Computed values

Mg₂Ag₇Ga₃(0001) surface (P3̄m1)
functional: RPBE
remark: relaxed again to a volume 8% larger than its try's
oxygen adsorption energy calculated with the RPBE functional: 0.79 eV
adsorption energy of CO calculated with the RPBE functional: -0.24 eV
relative adsorption energy E_ad(O) − E_ad(CO) at the RPBE level: 1.04 eV